Formula	Space group	System	Method	Remark	Result
4H-SiC	-	Se incorporated on the C sublattice (Se_C), 4H polytype, charge +2, on the C site with 4 Si at 1.89 Å	DFT-r2SCAN	such values missed their lab check; the frozen core may make Si's shifts 10 to 20% too large	Si 2p binding-energy shift from the defect-free crystal in the initial-state approximation (average of 3 atoms 2.2 Å from the defect center) 1.29 eV; Si 2p XPS binding energy shift from the pristine host (initial-state approximation, one atom 2.3 Å away from the defect center) 1.37 eV; Si 2p XPS binding energy shift from the pristine host (initial-state approximation, one atom 3.2 Å away from the defect center) 1.00 eV
HfSiO₄	I4₁/amd	defect pair of the H interstitial and an O vacancy (Hᵢ–V_O), charge -3	DFT-r2SCAN	such values missed their lab check; the frozen core may make Si's shifts 10 to 20% too large	Si 2p XPS binding energy shift from the pristine host (initial-state approximation, one atom 1.4 Å away from the defect center) -2.33 eV; Si 2p XPS binding energy shift from the pristine host (initial-state approximation, one atom 3.0 Å away from the defect center) -0.71 eV
β-Si3N4	P63/m	Si on N's site next to Si on N's site, charge -2, on the N site with 3 Si at 1.73 to 1.74 Å	DFT-r2SCAN	such values missed their lab check; the frozen core may make Si's shifts 10 to 20% too large	Si 2p XPS binding energy shift from the pristine host (initial-state approximation, one atom 1.3 Å away from the defect center) -2.79 eV; Si 2p binding-energy shift from the defect-free crystal in the initial-state approximation (average of 2 atoms 1.5 Å from the defect center) -4.79 eV; Si 2p binding-energy shift from the defect-free crystal in the initial-state approximation (average of 2 atoms 2.5 Å from the defect center) -1.76 eV; Si 2p binding-energy shift from the defect-free crystal in the initial-state approximation (average of 2 atoms 3.2 Å from the defect center) -1.88 eV; Si 2p binding-energy shift from the defect-free crystal in the initial-state approximation (average of 2 atoms 3.4 Å from the defect center) -0.99 eV